- m-HfO2, phosphorus at the oxygen position (P(O)), Wyckoff position 4e, coordinated by 3 Hf and 1 O at an average distance of 2.19 Å: r²SCAN minimum P–Hf interatomic distance in charge state -3 2.37 angstrom, phosphorus displacement from the lattice site in the -3 charge state 1.26 angstrom